At the DFT (r2SCAN) level, CNV$_{4}$Zn$_{2}$ (P$\bar{3}$m1) shows a number of 2p electrons per nitrogen atom in filled states of 4.1 and an occupied N 2p band centre relative to E$_{F}$ of -6.63 eV. At the DFT (r2SCAN) level, GaLaSi (P6$_{3}$/mmc) shows a number of 4p electrons per gallium atom in filled states of 2.2, an occupied Ga 4p band centre relative to E$_{F}$ of -3.61 eV, a number of 3p electrons per silicon atom in filled states of 2.8 and an occupied Si 3p band centre relative to E$_{F}$ of -3.51 eV. According to DFT (r2SCAN), Bi$_{3}$F$_{6}$N (Pbcm) has a number of 2p electrons per fluorine atom in filled states of 5.6 and a F 2p-band center vs. VBM (occupied states) of -3.53 eV. At the DFT (r2SCAN) level, molybdic anhydride (Pna2$_{1}$) shows a number of 4d electrons per molybdenum atom in filled states of 3.3, a Mo 4d-band center vs. VBM (occupied states) of -4.11 eV, a number of 2p electrons per oxygen atom in filled states of 4.7 and an O 2p-band center vs. VBM (occupied states) of -2.44 eV. According to r²SCAN+rVV10, C12H10Cl2HgN2O4 (P-1) has a number of 2p electrons per nitrogen atom in filled states of 3.4, a N 2p-band center vs. VBM (occupied states) of -4.35 eV, a number of 1s electrons per hydrogen atom in filled states of 0.6, a H 1s-band center vs. VBM (occupied states) of -6.48 eV, a number of 5d electrons per mercury atom in filled states of 10 and a Hg 5d-band center vs. VBM (occupied states) of -4.98 eV. According to r²SCAN+rVV10, C$_{9}$H$_{6}$O$_{8}$Pb$_{2}$ (P$\bar{1}$) has a number of 2p electrons per carbon atom in filled states of 2.5, a C 2p-band center vs. VBM (occupied states) of -4.97 eV, a number of 2p electrons per oxygen atom in filled states of 4.8 and an O 2p-band center vs. VBM (occupied states) of -3.19 eV. At the r²SCAN+rVV10 level, Br$_{7}$KSn$_{2}$Tl$_{2}$ (Imm2) shows a number of 3p electrons per potassium atom in filled states of 6.0, a K 3p-band center vs. VBM (occupied states) of -13.88 eV, a number of 6s electrons per thallium atom in filled states of 1.9, a Tl 6s-band center vs. VBM (occupied states) of -4.54 eV, a number of 6p electrons per thallium atom in filled states of 0.8 and a number of 5s electrons per tin atom in filled states of 1.8. According to DFT (r2SCAN), AsGeNSr$_{2}$ (P2$_{1}$/m) has a number of 4s electrons per germanium atom in filled states of 1.5, a Ge 4s-band center vs. VBM (occupied states) of -8.30 eV, a number of 4p electrons per germanium atom in filled states of 2.4, a Ge 4p-band center vs. VBM (occupied states) of -3.58 eV, a number of 4s electrons per arsenic atom in filled states of 1.7 and an As 4s-band center vs. VBM (occupied states) of -10.76 eV. According to DFT (r2SCAN), H$_{6}$IrMgNa (P$\bar{4}$3m) has a number of 5d electrons per iridium atom in filled states of 8.2, an Ir 5d-band center vs. VBM (occupied states) of -1.38 eV, a number of 1s electrons per hydrogen atom in filled states of 1.3 and a H 1s-band center vs. VBM (occupied states) of -2.45 eV. At the DFT (r2SCAN) level, ordered Ba$_{0.2}$Ca$_{0.8}$Au (P4/mmm) shows a number of 5p electrons per barium atom in filled states of 6.0, an occupied Ba 5p band centre relative to E$_{F}$ of -14.24 eV, a number of 5d electrons per gold atom in filled states of 9.8 and an occupied Au 5d band centre relative to E$_{F}$ of -4.70 eV. At the DFT (r2SCAN) level, CuIn$_{2}$Pd$_{8}$ (C2/m) shows a number of 5p electrons per indium atom in filled states of 1.9 and an occupied In 5p band centre relative to E$_{F}$ of -3.80 eV. According to r²SCAN+U, Mn$_{2}$O$_{5}$Pb$_{2}$ (Pnma) has a number of 6s electrons per lead atom in filled states of 1.8, a Pb 6s-band center vs. VBM (occupied states) of -6.47 eV, a number of 6p electrons per lead atom in filled states of 1.0, a Pb 6p-band center vs. VBM (occupied states) of -3.56 eV, a number of 3d electrons per manganese atom in filled states of 4.9 and a Mn 3d-band center vs. VBM (occupied states) of -3.77 eV. According to DFT (r2SCAN), F$_{6}$HgMg$_{2}$ (P$\bar{3}$1m) has a number of 5d electrons per mercury atom in filled states of 9.9, a Hg 5d-band center vs. VBM (occupied states) of -3.24 eV, a number of 2p electrons per fluorine atom in filled states of 5.8 and a F 2p-band center vs. VBM (occupied states) of -2.21 eV. At the DFT (r2SCAN) level, F$_{19}$Sr$_{4}$Zn$_{6}$ (I23) shows a number of 3d electrons per zinc atom in filled states of 10, an occupied Zn 3d band centre relative to E$_{F}$ of -8.89 eV, a number of 2p electrons per fluorine atom in filled states of 5.8 and an occupied F 2p band centre relative to E$_{F}$ of -8.40 eV. According to DFT (r2SCAN), Mn$_{4}$MoTa$_{5}$ (P4/mmm) has a number of 5d electrons per tantalum atom in filled states of 4.0, an occupied Ta 5d band centre relative to E$_{F}$ of -2.62 eV, a number of 4d electrons per molybdenum atom in filled states of 5.4, an occupied Mo 4d band centre relative to E$_{F}$ of -2.23 eV, a number of 3d electrons per manganese atom in filled states of 6.0 and an occupied Mn 3d band centre relative to E$_{F}$ of -1.78 eV. At the DFT (r2SCAN) level, AlGa$_{2}$Pt$_{4}$Sr (R$\bar{3}$m) shows a number of 3p electrons per aluminum atom in filled states of 2.1 and an occupied Al 3p band centre relative to E$_{F}$ of -5.21 eV. According to DFT (r2SCAN), C$_{2}$InNb$_{4}$P (P$\bar{6}$m2) has a number of 4d electrons per niobium atom in filled states of 4.1, an occupied Nb 4d band centre relative to E$_{F}$ of -3.51 eV, a number of 5s electrons per indium atom in filled states of 1.1, an occupied In 5s band centre relative to E$_{F}$ of -5.96 eV, a number of 5p electrons per indium atom in filled states of 2.1 and an occupied In 5p band centre relative to E$_{F}$ of -3.19 eV. According to r²SCAN+rVV10, Li$_{2}$S$_{2}$O$_{6}$·2H$_{2}$O (Pnma) has a number of 1s electrons per hydrogen atom in filled states of 0.4, a H 1s-band center vs. VBM (occupied states) of -6.23 eV, a number of 3p electrons per sulfur atom in filled states of 1.8, a S 3p-band center vs. VBM (occupied states) of -6.26 eV, a number of 2p electrons per oxygen atom in filled states of 4.9 and an O 2p-band center vs. VBM (occupied states) of -2.81 eV. At the DFT (r2SCAN) level, CrFe2Ni9 (P4/mmm) shows a number of 3d electrons per chromium atom in filled states of 5.2, an occupied Cr 3d band centre relative to E$_{F}$ of -1.88 eV, a number of 3d electrons per iron atom in filled states of 6.6, an occupied Fe 3d band centre relative to E$_{F}$ of -3.77 eV, a number of 3d electrons per nickel atom in filled states of 8.8 and an occupied Ni 3d band centre relative to E$_{F}$ of -2.39 eV. At the DFT (r2SCAN) level, AgPd$_{5}$Sc$_{6}$ (Immm) shows a number of 3d electrons per scandium atom in filled states of 1.8, an occupied Sc 3d band centre relative to E$_{F}$ of -2.32 eV, a number of 4d electrons per palladium atom in filled states of 9.3, an occupied Pd 4d band centre relative to E$_{F}$ of -3.68 eV, a number of 4d electrons per silver atom in filled states of 9.7 and an occupied Ag 4d band centre relative to E$_{F}$ of -5.67 eV. According to DFT (r2SCAN), gold(III) oxide chloride (R$\bar{3}$) has a number of 5d electrons per gold atom in filled states of 8.8, an Au 5d-band center vs. VBM (occupied states) of -3.45 eV, a number of 2p electrons per oxygen atom in filled states of 4.8, an O 2p-band center vs. VBM (occupied states) of -3.59 eV, a number of 3p electrons per chlorine atom in filled states of 5.4 and a Cl 3p-band center vs. VBM (occupied states) of -1.49 eV. According to r²SCAN+U, synchysite-(Ce) (C$_{2}$CaCeFO$_{6}$) has a number of 5d electrons per cerium atom in filled states of 1.0, a Ce 5d-band center vs. VBM (occupied states) of -6.19 eV, a number of 4f electrons per cerium atom in filled states of 1.2, a Ce 4f-band center vs. VBM (occupied states) of -0.23 eV, a number of 2p electrons per carbon atom in filled states of 1.4 and a C 2p-band center vs. VBM (occupied states) of -8.01 eV. According to r²SCAN+rVV10, AuBiSrTe$_{3}$ (P2$_{1}$/m) has a number of 6s electrons per bismuth atom in filled states of 2.0, a Bi 6s-band center vs. VBM (occupied states) of -11.18 eV, a number of 6p electrons per bismuth atom in filled states of 2.5, a number of 5d electrons per gold atom in filled states of 9.8, an Au 5d-band center vs. VBM (occupied states) of -4.10 eV and a number of 5s electrons per tellurium atom in filled states of 1.9. At the DFT (r2SCAN) level, N$_{2}$SbSc$_{4}$Sn (P$\bar{6}$m2) shows a number of 3d electrons per scandium atom in filled states of 1.8, an occupied Sc 3d band centre relative to E$_{F}$ of -2.75 eV, a number of 5s electrons per tin atom in filled states of 1.5, an occupied Sn 5s band centre relative to E$_{F}$ of -7.50 eV, a number of 5p electrons per tin atom in filled states of 2.9 and an occupied Sn 5p band centre relative to E$_{F}$ of -2.90 eV. According to DFT (r2SCAN), BaAuIn2Si (I4mm) has a number of 5p electrons per indium atom in filled states of 2.2, an occupied In 5p band centre relative to E$_{F}$ of -3.38 eV, a number of 3p electrons per silicon atom in filled states of 3.2 and an occupied Si 3p band centre relative to E$_{F}$ of -2.86 eV. According to DFT (r2SCAN), AgBa$_{2}$Mg$_{3}$Sn$_{4}$ (P$\bar{4}$m2) has a number of 5p electrons per tin atom in filled states of 3.8 and an occupied Sn 5p band centre relative to E$_{F}$ of -1.88 eV. According to DFT (r2SCAN), Rh3Pd2Pt4 (C2/m) has a number of 4d electrons per rhodium atom in filled states of 8.2, an occupied Rh 4d band centre relative to E$_{F}$ of -2.69 eV, a number of 4d electrons per palladium atom in filled states of 9.2, an occupied Pd 4d band centre relative to E$_{F}$ of -3.09 eV, a number of 5d electrons per platinum atom in filled states of 8.9 and an occupied Pt 5d band centre relative to E$_{F}$ of -3.50 eV. According to r²SCAN+U, KWO(P2O7) (P21/c) has a number of 2p electrons per oxygen atom in filled states of 5.0 and an O 2p-band center vs. VBM (occupied states) of -4.48 eV. At the DFT (r2SCAN) level, CaHNaO$_{4}$Si (P2$_{1}$) shows a number of 1s electrons per hydrogen atom in filled states of 0.4, a H 1s-band center vs. VBM (occupied states) of -6.50 eV, a number of 3p electrons per silicon atom in filled states of 0.9, a Si 3p-band center vs. VBM (occupied states) of -3.37 eV, a number of 2p electrons per oxygen atom in filled states of 5.2 and an O 2p-band center vs. VBM (occupied states) of -2.02 eV. At the DFT (r2SCAN) level, AgPt$_{2}$Sc$_{4}$ (R$\bar{3}$m) shows a number of 3d electrons per scandium atom in filled states of 1.8, an occupied Sc 3d band centre relative to E$_{F}$ of -2.19 eV, a number of 5d electrons per platinum atom in filled states of 9.0, an occupied Pt 5d band centre relative to E$_{F}$ of -3.96 eV, a number of 4d electrons per silver atom in filled states of 9.7 and an occupied Ag 4d band centre relative to E$_{F}$ of -5.64 eV. At the DFT (r2SCAN) level, Ru$_{6}$Sc$_{5}$Ta (Cmmm) shows a number of 3d electrons per scandium atom in filled states of 1.8, an occupied Sc 3d band centre relative to E$_{F}$ of -1.86 eV, a number of 5d electrons per tantalum atom in filled states of 3.7, an occupied Ta 5d band centre relative to E$_{F}$ of -2.70 eV, a number of 4d electrons per ruthenium atom in filled states of 7.5 and an occupied Ru 4d band centre relative to E$_{F}$ of -1.88 eV. According to DFT (r2SCAN), Pd$_{2}$Pt$_{8}$Sb (C2/m) has a number of 4d electrons per palladium atom in filled states of 9.3, an occupied Pd 4d band centre relative to E$_{F}$ of -2.66 eV, a number of 5d electrons per platinum atom in filled states of 9.0, an occupied Pt 5d band centre relative to E$_{F}$ of -3.29 eV, a number of 5s electrons per antimony atom in filled states of 1.6 and an occupied Sb 5s band centre relative to E$_{F}$ of -10.88 eV.